Computed values

crystal  symmetry  method  remark  result
VCrRh10  Imm2  SevenNet-0 (machine-learned potential)  -  shear modulus (VRH average) 52.89 GPa; VRH-averaged elastic modulus E 147.9 GPa; Poisson's ratio νH in the Hill approximation 0.398; longitudinal wave velocity of the polycrystalline aggregate 5.294 km/s; polycrystalline transverse sound velocity 2.176 km/s; θD from the mean sound velocity 304.0 K
Au₂CuIn  Pmmn, orthorhombic  PET-OMAD-S (machine-learned potential)  -  shear modulus (VRH average) 22.48 GPa; VRH-averaged elastic modulus E 63.05 GPa; Poisson's ratio νH in the Hill approximation 0.402; longitudinal wave velocity of the polycrystalline aggregate 3.104 km/s; polycrystalline transverse sound velocity 1.255 km/s; θD from the mean sound velocity 165.7 K
Lu2CN2O2  P-3m1  SevenNet-l3i5 (machine-learned potential)  -  shear modulus (VRH average) 36.62 GPa; VRH-averaged elastic modulus E 100.8 GPa; elastic stiffness coefficient c11 193.7 GPa; elastic stiffness coefficient c12 99.96 GPa; elastic stiffness coefficient c13 97.32 GPa; elastic stiffness coefficient c33 257.0 GPa
VAg₃  Pm3̄m, cubic  SevenNet-0 (machine-learned potential)  -  shear modulus (VRH average) 30.11 GPa; VRH-averaged elastic modulus E 82.63 GPa; elastic stiffness coefficient c11 132.3 GPa; elastic stiffness coefficient c12 95.10 GPa; elastic stiffness coefficient c44 41.61 GPa; Poisson's ratio νH in the Hill approximation 0.372
Sr2Ca2Sb2Se  I4/mmm  SevenNet-0 (machine-learned potential)  -  shear modulus (VRH average) 9.19 GPa; VRH-averaged elastic modulus E 25.09 GPa; elastic stiffness coefficient c11 67.58 GPa; elastic stiffness coefficient c12 12.20 GPa; elastic stiffness coefficient c13 11.54 GPa; elastic stiffness coefficient c33 73.13 GPa
Ga₇P₅Sb₂  R3m, rhombohedral  GFN1-xTB (tight binding)  -  shear modulus (VRH average) 23.22 GPa; VRH-averaged elastic modulus E 62.22 GPa; elastic stiffness coefficient c11 94.95 GPa; elastic stiffness coefficient c12 58.89 GPa; elastic stiffness coefficient c13 36.57 GPa; elastic stiffness coefficient c33 128.1 GPa
Cd₃HgSeTe₃  P3m1, trigonal  GGA-PBEsol  -  shear modulus (VRH average) 13.40 GPa; VRH-averaged elastic modulus E 36.46 GPa; elastic stiffness coefficient c11 62.30 GPa; elastic stiffness coefficient c12 37.30 GPa; elastic stiffness coefficient c13 29.80 GPa; elastic stiffness coefficient c33 71.99 GPa
SnSi7C2Ge6  R3m  PET-OMat-S (machine-learned potential)  -  shear modulus (VRH average) 51.43 GPa; VRH-averaged elastic modulus E 127.0 GPa; elastic stiffness coefficient c11 146.2 GPa; elastic stiffness coefficient c12 47.80 GPa; elastic stiffness coefficient c13 36.73 GPa; elastic stiffness coefficient c33 185.3 GPa
K2NiCl5  I4mm  MACE-MPA-0 (machine-learned potential)  -  shear modulus (VRH average) 8.41 GPa; VRH-averaged elastic modulus E 21.77 GPa; elastic stiffness coefficient c11 30.93 GPa; elastic stiffness coefficient c12 7.90 GPa; elastic stiffness coefficient c13 13.90 GPa; elastic stiffness coefficient c33 25.93 GPa
Au2AgZn  P4/mmm  SevenNet-l3i5 (machine-learned potential)  -  shear modulus (VRH average) 10.27 GPa; VRH-averaged elastic modulus E 29.98 GPa; elastic stiffness coefficient c11 128.4 GPa; elastic stiffness coefficient c12 119.8 GPa; elastic stiffness coefficient c13 114.5 GPa; elastic stiffness coefficient c33 144.4 GPa
Ni₃GaVSe₈  R3m, rhombohedral  PET-OMat-S (machine-learned potential)  -  shear modulus (VRH average) 23.49 GPa; VRH-averaged elastic modulus E 61.11 GPa; elastic stiffness coefficient c11 99.62 GPa; elastic stiffness coefficient c12 37.95 GPa; elastic stiffness coefficient c13 26.64 GPa; elastic stiffness coefficient c33 82.36 GPa
Pd2PtNi9  P4/mmm  MACE-MPA-0 (machine-learned potential)  -  shear modulus (VRH average) 90.50 GPa; VRH-averaged elastic modulus E 235.9 GPa; elastic stiffness coefficient c11 275.3 GPa; elastic stiffness coefficient c12 161.9 GPa; elastic stiffness coefficient c13 162.0 GPa; elastic stiffness coefficient c33 275.5 GPa
LaYCu₂Ni₂  P3̄m1, trigonal  PET-OMat-S (machine-learned potential)  -  shear modulus (VRH average) 19.04 GPa; VRH-averaged elastic modulus E 52.98 GPa; elastic stiffness coefficient c11 118.7 GPa; elastic stiffness coefficient c12 92.18 GPa; elastic stiffness coefficient c13 57.02 GPa; elastic stiffness coefficient c33 99.23 GPa
Heusler CrNi₂Al  -  PET-OMat-S (machine-learned potential)  doubtful: the cell is unstable against strain in DFT  shear modulus (VRH average) 41.18 GPa; VRH-averaged elastic modulus E 113.3 GPa; elastic stiffness coefficient c11 157.9 GPa; elastic stiffness coefficient c12 150.0 GPa; elastic stiffness coefficient c44 118.9 GPa; Poisson's ratio νH in the Hill approximation 0.376
In4GaN5  I-4m2  GGA-PBEsol  -  shear modulus (VRH average) 59.27 GPa; VRH-averaged elastic modulus E 156.2 GPa; elastic stiffness coefficient c11 241.6 GPa; elastic stiffness coefficient c12 64.37 GPa; elastic stiffness coefficient c13 121.3 GPa; elastic stiffness coefficient c33 189.1 GPa
In₃GaP₄  I4̄2m, tetragonal  PET-OMat-S+D3(BJ) (machine-learned potential)  -  shear modulus (VRH average) 33.86 GPa; VRH-averaged elastic modulus E 87.32 GPa; elastic stiffness coefficient c11 98.23 GPa; elastic stiffness coefficient c12 54.66 GPa; elastic stiffness coefficient c13 54.79 GPa; elastic stiffness coefficient c33 97.83 GPa
Mg3S2Te  P63mc  SevenNet-0 (machine-learned potential)  -  shear modulus (VRH average) 16.12 GPa; VRH-averaged elastic modulus E 43.08 GPa; elastic stiffness coefficient c11 68.87 GPa; elastic stiffness coefficient c12 35.56 GPa; elastic stiffness coefficient c13 30.97 GPa; elastic stiffness coefficient c33 62.48 GPa
Sr₂Ta₂O₇  C2/m, monoclinic  r²SCAN  -  shear modulus (VRH average) 25.07 GPa; VRH-averaged elastic modulus E 68.79 GPa; Poisson's ratio νH in the Hill approximation 0.372; longitudinal wave velocity of the polycrystalline aggregate 4.745 km/s; polycrystalline transverse sound velocity 2.142 km/s
PbCd₂S₃  C2/c, monoclinic  PET-OMAD-S (machine-learned potential)  -  shear modulus (VRH average) 28.63 GPa; VRH-averaged elastic modulus E 74.69 GPa; Poisson's ratio νH in the Hill approximation 0.305; longitudinal wave velocity of the polycrystalline aggregate 3.884 km/s; polycrystalline transverse sound velocity 2.059 km/s; θD from the mean sound velocity 245.8 K
Fe₂CoPd₈  C2/m, monoclinic  SevenNet-l3i5 (machine-learned potential)  -  shear modulus (VRH average) 50.71 GPa; VRH-averaged elastic modulus E 136.5 GPa; Poisson's ratio νH in the Hill approximation 0.346; longitudinal wave velocity of the polycrystalline aggregate 4.492 km/s; polycrystalline transverse sound velocity 2.179 km/s; θD from the mean sound velocity 299.4 K
InSc₂Al₄N₇  R3m, rhombohedral  PET-MAD-S 1.6 (machine-learned potential)  -  shear modulus (VRH average) 73.06 GPa; VRH-averaged elastic modulus E 192.1 GPa; elastic stiffness coefficient c11 305.1 GPa; elastic stiffness coefficient c12 110.6 GPa; elastic stiffness coefficient c13 87.03 GPa; elastic stiffness coefficient c33 377.0 GPa
Cu₂HgSnSTe₃  Cm, monoclinic  PET-OMAD-S (machine-learned potential)  -  shear modulus (VRH average) 17.91 GPa; VRH-averaged elastic modulus E 48.24 GPa; Poisson's ratio νH in the Hill approximation 0.347; longitudinal wave velocity of the polycrystalline aggregate 3.404 km/s; polycrystalline transverse sound velocity 1.650 km/s; θD from the mean sound velocity 183.6 K
CaAg2S2  P-3m1  PET-MAD-S 1.6 (machine-learned potential)  -  shear modulus (VRH average) 21.69 GPa; VRH-averaged elastic modulus E 58.20 GPa; elastic stiffness coefficient c11 93.55 GPa; elastic stiffness coefficient c12 50.62 GPa; elastic stiffness coefficient c13 45.31 GPa; elastic stiffness coefficient c33 84.33 GPa
PtNi₃  I4/mmm, tetragonal  EAM (force field)  -  shear modulus (VRH average) 69.66 GPa; VRH-averaged elastic modulus E 188.1 GPa; elastic stiffness coefficient c11 260.0 GPa; elastic stiffness coefficient c12 183.6 GPa; elastic stiffness coefficient c13 183.1 GPa; elastic stiffness coefficient c33 261.8 GPa